Calculated properties

With r²SCAN, we obtain for cubic Y₃TiO (Pm-3m) a D(E) averaged from about 0.2 eV below to about 0.2 eV above E_F of 0.834 states/eV per atom, a spin polarisation near the Fermi level of -20.08 %, a Hill shear modulus of 41.84 GPa, a Hill Young's modulus E_H of 105.5 GPa, a c11 of 105.4 GPa and a c12 of 57.31 GPa.

With TM, we obtain for orthorhombic ZrNb₃AlN₅ (Imm2) (on the lattice of ZrNb3CrN5) a D(E) averaged from about 0.2 eV below to about 0.2 eV above E_F of 0.451 states/eV per atom.

Calculations on tetragonal Rh₅GaP (P4/mmm) with HSEsol yield a D(E) averaged from about 0.2 eV below to about 0.2 eV above E_F of 0.395 states/eV per atom.

With PBEsol, we obtain for Mn3Fe2Co2 (Cm) a D(E) averaged from about 0.2 eV below to about 0.2 eV above E_F of 1.536 states/eV per atom, a spin polarisation near the Fermi level of 13.61 % and a maximum atom-resolved spin moment of 2.176 μ_B.

With TM, we obtain for PbHg2Te3 (P-3m1) (at 2 GPa) a D(E) averaged from about 0.2 eV below to about 0.2 eV above E_F of 0.292 states/eV per atom.

With HSE06, we obtain for tetragonal LaMnAl₆ (P4/mmm) a D(E) averaged from about 0.2 eV below to about 0.2 eV above E_F of 0.260 states/eV per atom, a spin polarisation near the Fermi level of -34.29 % and a maximum atom-resolved spin moment of 3.597 μ_B.

With LDA (VWN), we obtain for ZrPd5Ag2 (I4/mmm) a D(E) averaged from about 0.2 eV below to about 0.2 eV above E_F of 0.338 states/eV per atom.

With AM05, we obtain for ScTaP2 (P4/mmm) a D(E) averaged from about 0.2 eV below to about 0.2 eV above E_F of 0.490 states/eV per atom and a mean Fermi velocity ⟨v_F⟩ of 6.783 10⁵ m/s.

With HSE12+SOC, we obtain for orthorhombic Au₂Cu₃NiBi₂ (Amm2) a D(E) averaged from about 0.2 eV below to about 0.2 eV above E_F of 0.281 states/eV per atom.

Calculations on trigonal MnN₂Se₂ (P-3m1) (+1.5% biaxial strain in the (0001) plane) with rev-vdW-DF2 yield a D(E) averaged from about 0.2 eV below to about 0.2 eV above E_F of 0.254 states/eV per atom, a spin polarisation near the Fermi level of -49.08 %, a maximum atom-resolved spin moment of 2.810 μ_B, an energy relative to the unstrained structure of 1.495 meV per atom and an average in-plane normal stress (+ tensile, − compressive) of 0.718 GPa.

With PBEsol, we obtain for tetragonal La₅Ag₄Sn (P4/mmm) (+1.12% shear strain between [110] and [001]) a D(E) averaged from about 0.2 eV below to about 0.2 eV above E_F of 1.046 states/eV per atom, an energy relative to the unstrained structure of 0.240 meV per atom and a shear stress of 0.261 GPa.

Calculations on Ti3Ni2In3 (P-62m) (on the lattice of Ti3Rh2In3) with r²SCAN yield a D(E) averaged from about 0.2 eV below to about 0.2 eV above E_F of 0.592 states/eV per atom, a spin polarisation near the Fermi level of 7.57 % and a maximum atom-resolved spin moment of 0.398 μ_B.

Calculations on NbCr3Al2C2 (P3m1) (-2% biaxial strain in the (0001) plane) with PBEsol+SOC (remark: doubtful: the average over energy may be far from the value at the Fermi level itself, and can even change the other way) yield a D(E) averaged from about 0.2 eV below to about 0.2 eV above E_F of 0.697 states/eV per atom.

With HSE12s, we obtain for In2CuSb (Amm2) (remark: doubtful) a D(E) averaged from about 0.2 eV below to about 0.2 eV above E_F of 0.263 states/eV per atom.

Calculations on rhombohedral Ag₂Cu₅ (R-3m) with r²SCAN yield a D(E) averaged from about 0.2 eV below to about 0.2 eV above E_F of 0.277 states/eV per atom and a ΔE relative to I4/mmm of 45.80 meV per atom.

With WC, we obtain for tetragonal UCoGa₅ (P4/mmm) (+2% uniaxial strain along [001]) a D(E) averaged from about 0.2 eV below to about 0.2 eV above E_F of 0.730 states/eV per atom.

With r²SCAN, we obtain for cubic ZnNi₃S₄ (P-43m) a D(E) averaged from about 0.2 eV below to about 0.2 eV above E_F of 0.819 states/eV per atom.

Calculations on Co3NiGe4 (Pm) with r²SCAN yield a D(E) averaged from about 0.2 eV below to about 0.2 eV above E_F of 0.427 states/eV per atom.

Calculations on cubic WIrNi₄ (F-43m) (-1.5% biaxial strain in the (001) plane, other dimensions held) with r²SCAN yield a D(E) averaged from about 0.2 eV below to about 0.2 eV above E_F of 0.985 states/eV per atom, an energy relative to the unstrained structure of 12.06 meV per atom and an average in-plane normal stress (+ tensile, − compressive) of -11.14 GPa.

Calculations on Ge2SnSe2Te2 (C2/m) with LDA yield a D(E) averaged from about 0.2 eV below to about 0.2 eV above E_F of 0.412 states/eV per atom.

Calculations on tetragonal Ta₂Cr (I4/mmm) with PBEsol yield a D(E) averaged from about 0.2 eV below to about 0.2 eV above E_F of 1.139 states/eV per atom, a mean Fermi velocity ⟨v_F⟩ of 3.920 10⁵ m/s, a Hill shear modulus of 46.40 GPa, a Hill Young's modulus E_H of 130.2 GPa, a c11 of 347.0 GPa and a c12 of 155.9 GPa.

Calculations on delta-AuSn with LDA (VWN) yield a D(E) averaged from about 0.2 eV below to about 0.2 eV above E_F of 0.330 states/eV per atom and a mean Fermi velocity ⟨v_F⟩ of 11.56 10⁵ m/s.

With r2SCAN+rVV10, we obtain for 1T-VSeS a D(E) averaged from about 0.2 eV below to about 0.2 eV above E_F of 0.807 states/eV per atom, a mean Fermi velocity ⟨v_F⟩ of 2.787 10⁵ m/s, a Hill shear modulus of 31.56 GPa, a Hill Young's modulus E_H of 77.01 GPa, a c11 of 165.2 GPa and a c12 of 30.47 GPa.

Calculations on tetragonal Ti₂Cu₃ (P4/nmm) (+1.2% biaxial strain in the (001) plane) with HSE06 yield a D(E) averaged from about 0.2 eV below to about 0.2 eV above E_F of 0.296 states/eV per atom, a spin polarisation near the Fermi level of -2.52 %, a maximum atom-resolved spin moment of 0.459 μ_B, an energy relative to the unstrained structure of 2.725 meV per atom and an average in-plane normal stress (+ tensile, − compressive) of 2.552 GPa.